Calculated properties

Task: estimate the optB88-vdW//r2SCAN+rVV10 result for the reaction Mo(CO)6 → Mo(CO)5* + CO* at a full inhibitor layer of 1,2,4-triazole (bound by triazole → C2H2N3* + ½ H2; 5.6 per nm²) on bare TiN(100) surface (1.78 nm² periodic slab model) (remark: not checked against measurements; from a constrained structure, not a true saddle; its electronic state is in doubt).
Answer: transition-state energy referenced to the reactants at infinite separation 3.79 eV, activation energy from the adsorbed state 4.53 eV and transition-state energy difference between the inhibited and uninhibited surfaces (inhibited − uninhibited, each at its best site) 4.61 eV

Task: estimate the transition-state theory on ωB97M-V//r2SCAN+rVV10 result for tricarbonyl(trimethylenemethane)ruthenium adsorbed on a full inhibitor layer of octylphosphonic acid (bound by OctPO3H2 + OH* → PC8H18O3* + H2O; 4.1 per nm²), less one molecule per cell, on amorphous SiO2 with 4.1 OH per nm² (1.45 nm² cell, gas at 10 Pa) (remark: not checked against measurements; one patch of a glass that a learned potential made; the reference layer relaxed to a lower form; the slab has a lower form; with estimated vibrations).
Answer: common logarithm of the fraction of sites occupied by the intact molecule at equilibrium at 250 °C, disregarding reactions -8.5

Task: estimate the transition-state theory on rev-vdW-DF2//r2SCAN+rVV10 result for bis(ethylcyclopentadienyl)ruthenium adsorbed on a full inhibitor layer of acetone (bound by acetone → C3H5O* + ½ H2; 4.4 per nm²), less one molecule per cell, on bare Ru(0001) (1.57 nm² cell) (remark: not checked against measurements; with estimated vibrations).
Answer: Arrhenius parameter E$_{a}$ of molecular desorption at 250 °C 0.88 eV, 150 °C rate constant for desorption as the intact molecule, as log10(k/s⁻¹) 7.7, 250 °C rate constant for desorption as the intact molecule, as log10(k/s⁻¹) 9.8 and 350 °C rate constant for desorption as the intact molecule, as log10(k/s⁻¹) 11.1

Q: What does transition-state theory on optB88-vdW//r2SCAN+rVV10 give for MoCl5 adsorbed on a full inhibitor layer of 3-hexyne (bound by hexyne + H* → C6H11*; 2.7 per nm²), less one molecule per cell, on amorphous WO3 with 4.1 OH per nm² (a model of tungsten's native oxide) (1.46 nm² cell) (remark: not checked against measurements; one patch of a glass that a learned potential made; with estimated vibrations)?
A: The Arrhenius parameter E$_{a}$ of molecular desorption at 400 °C is 0.96 eV, the 250 °C rate constant for desorption as the intact molecule, as log10(k/s⁻¹) is 8.8, the 400 °C rate constant for desorption as the intact molecule, as log10(k/s⁻¹) is 10.9 and the 550 °C rate constant for desorption as the intact molecule, as log10(k/s⁻¹) is 12.2.

Task: estimate the optB88-vdW//r2SCAN+rVV10 result for the reaction O-H* + LaCp3 → O-La(C5H5)2* + CpH (LaCp3 = tris(cyclopentadienyl)lanthanum) at a full inhibitor layer of aniline (bound by aniline + OH* → C6H6N* + H2O; 4.2 per nm²) on a-HfO$_{2}$ (6.7 OH/nm²) (1.19 nm² periodic slab model) (remark: not checked against measurements; a surface atom is drawn up, over an unknown barrier; an unconfirmed saddle; one patch of a glass that a learned potential made).
Answer: transition-state energy referenced to the reactants at infinite separation 1.45 eV, activation energy from the adsorbed state 2.58 eV and transition-state energy difference between the inhibited and uninhibited surfaces (inhibited − uninhibited, each at its best site) 2.76 eV

Task: estimate the transition-state theory on r2SCAN+rVV10 result for the reaction Ru(EtCp)(NC4H4) → C11H12NRu* + H* (by C-H scission; Ru(EtCp)(NC4H4) = (ethylcyclopentadienyl)(pyrrolyl)ruthenium) at a full inhibitor layer of butanethiol (bound by BuSH → C4H9S* + ½ H2; 6.1 per nm²), less one molecule per cell, on clean Cu(111) (cell footprint 1.48 nm², gas pressure set to 10 Pa) (remark: not checked against measurements; assumes that the H is carried off; with estimated vibrations).
Answer: log₁₀ of the net reaction rate per surface site (s⁻¹) at 150 °C, side reactions ignored -25.7, log₁₀ of the net reaction rate per surface site (s⁻¹) at 250 °C, side reactions ignored -20.9 and log₁₀ of the net reaction rate per surface site (s⁻¹) at 350 °C, side reactions ignored -17.6

Task: estimate the rev-vdW-DF2//r2SCAN+rVV10 result for the reaction Si-H* + MoCl5 → Si-MoCl4* + HCl on β-Si$_{3}$N$_{4}$(0001) with Si-H and NH surface densities of 6.0 and 6.0 nm⁻² (1.50 nm² periodic slab model) (remark: r2SCAN+rVV10 missed its lab check on barriers; an approximate top, which may be no true saddle; includes a rearrangement of the surface; the adsorbed molecule has a nearly broken bond).
Answer: activation energy from the adsorbed state 1.02 eV

Q: What does optB88-vdW//r2SCAN+rVV10 give for tetrakis(dimethylamido)hafnium adsorbed on a full inhibitor layer of butylphosphonic acid (bound by BuPO3H2 → PC4H10O3* + ½ H2; 5.4 per nm²) on clean Co(0001) (1.47 nm² periodic slab model) (remark: not checked against measurements)?
A: The energy change on adsorption of the intact molecule (negative if bound) is -0.77 eV.

Task: estimate the r2SCAN+rVV10 result for the reaction Mo(NtBu)2(NMe2)2 → Mo(NtBu)(NMe2)2* + NtBu* (Mo(NtBu)2(NMe2)2 = bis(tert-butylimido)bis(dimethylamido)molybdenum) at a full inhibitor layer of butanethiol (bound by BuSH → C4H9S* + ½ H2; 6.1 per nm²), less one molecule per cell, on clean W(110) (1.48 nm² periodic slab model) (remark: not checked against measurements; a surface atom is drawn up, over an unknown barrier; from a constrained structure, not a true saddle; its electronic state is in doubt; the reference layer relaxed to a lower form).
Answer: transition-state energy referenced to the reactants at infinite separation 6.85 eV, activation energy from the adsorbed state 7.61 eV and transition-state energy difference between the inhibited and uninhibited surfaces (inhibited − uninhibited, each at its best site) 12.02 eV

Task: estimate the r2SCAN+rVV10 result for MoO2Cl2 adsorbed on a full inhibitor layer of butanethiol (bound by BuSH + OH* → C4H9S* + H2O; 5.7 per nm²), less one molecule per cell, on wurtzite CoO(0001) with 5.7 bridging OH per nm² (a model of native cobalt oxide) (1.40 nm² periodic slab model) (remark: not checked against measurements; it binds more strongly between the inhibitors).
Answer: energy change on adsorption of the intact molecule (negative if bound) -0.51 eV

Task: estimate the r2SCAN+rVV10 result for the reaction Ru(C5H5)(CO)2* + H2 → RuH(CO)2* + CpH on a-Ta$_{2}$O$_{5}$ with 4.7 OH nm⁻², bearing O-Ru(C$_{5}$H$_{5}$)(CO)$_{2}$* from O-H* + CpRu(CO)2Et → O-Ru(C$_{5}$H$_{5}$)(CO)$_{2}$* + C$_{2}$H$_{6}$ (1.27 nm² periodic slab model) (remark: not checked against measurements; a higher saddle may lie on the way; one patch of a glass that a learned potential made; the slab has a lower form).
Answer: activation energy from the adsorbed state 1.33 eV and transition-state energy referenced to the reactants at infinite separation 1.25 eV

Task: estimate the transition-state theory on r2SCAN+rVV10 result for bis(ethylcyclopentadienyl)ruthenium adsorbed on a full inhibitor layer of (dimethylamino)trimethylsilane (bound by SiMe3(NMe2) → SiC4H12N* + CH3*; 1.1 per nm²) on bare WC(0001), ending in W (0.88 nm² cell, gas at 10 Pa) (remark: not checked against measurements; crowded by its periodic images; with estimated vibrations).
Answer: common logarithm of the fraction of sites occupied by the intact molecule at equilibrium at 250 °C, disregarding reactions -5.8

Q: What does ωB97M-V//r2SCAN+rVV10 give for the reaction O-H* + Si(nPr)Cl3 → O-Si(nPr)Cl2* + HCl (Si(nPr)Cl3 = trichloro(propyl)silane) on a-Al$_{2}$O$_{3}$ (7.2 OH/nm²) (1.11 nm² periodic slab model) (remark: r2SCAN+rVV10 missed its lab check on barriers; a lower path may exist; an adduct forms first, over the path's highest saddle; one patch of a glass that a learned potential made; other bonds change too; the slab has a lower form)?
A: The transition-state energy (relative to the separated reactants, after an earlier step) is -0.82 eV.

Task: estimate the transition-state theory on r2SCAN+rVV10 result for MoCl5 adsorbed on a full inhibitor layer of pyridine (bound by pyridine → C5H4N* + ½ H2; 4.2 per nm²), less one molecule per cell, on clean Pt(111) (cell footprint 1.67 nm², gas pressure set to 10 Pa) (remark: not checked against measurements; the inhibitors move aside, over an unknown barrier; with estimated vibrations).
Answer: common logarithm of the fraction of sites occupied by the intact molecule at equilibrium at 400 °C, disregarding reactions 0.0

Task: estimate the transition-state theory on optB88-vdW//r2SCAN+rVV10 result for pentakis(dimethylamido)tantalum adsorbed on a full inhibitor layer of acetic acid (bound by AcOH → C2H3O2* + ½ H2; 5.2 per nm²) on bare c-TaN(100) (distorted) (cell footprint 1.54 nm², gas pressure set to 10 Pa) (remark: not checked against measurements; its electronic state is in doubt; the ideal slab's distortion is peculiar to this cell; with estimated vibrations).
Answer: common logarithm of the fraction of sites occupied by the intact molecule at equilibrium at 250 °C, disregarding reactions -9.3

Task: estimate the optB88-vdW//r2SCAN+rVV10 result for the reaction [O]* + Mo(cht)(CO)3 → [O]Mo(cht)(CO)2* + CO (Mo(cht)(CO)3 = tricarbonyl(cycloheptatriene)molybdenum) at a full inhibitor layer of acetic acid (bound by AcOH → C2H3O* + O* + ½ H2; 3.9 per nm²) on clean Mo(110) (1.54 nm² periodic slab model) (remark: not checked against measurements; from a constrained structure, not a true saddle).
Answer: transition-state energy referenced to the reactants at infinite separation 0.45 eV and activation energy from the adsorbed state 1.39 eV